Calculated properties

a single Ir adatom on Rh(111) under 1.5% of biaxial tension
functional: RPBE
remark: the same calculation in r2SCAN+rVV10 missed its lab check on metal adatoms; functionals disagree on its spin
Eb of the adatom relative to the free atom (negative = bound): -4.569 eV

alpha-GaN, Ge_{Ga}, net charge +1 e
functional: DFT (r2SCAN)
off-centre shift of germanium relative to the lattice site: 0.00 Å

one additional Cl atom incorporated in an amorphous WN matrix, in one cell, at the most stable site, with nearby atoms W 2.43, W 2.58, N 2.79 Å away
functional: DFT (r2SCAN)
remark: a most stable site has a host atom moved to another place, and a lower one may have been missed; a learned potential made the glass
Bader charge on Cl: -0.60 e
rough estimate of the partial volume of chlorine: 31.8 Å^3
largest single-atom displacement in the host matrix (species: W): 1.98 Å

gas-phase ion-pair formation e⁻ + Rh(NH2)(chd) → Rh(chd)⁺ + NH2⁻ + e⁻, chd: 1,3-cyclohexadiene
functional: r²SCAN-D4//ωB97X-D3(BJ)
remark: not checked against measurements
thermodynamic threshold energy at 0 K: 8.85 eV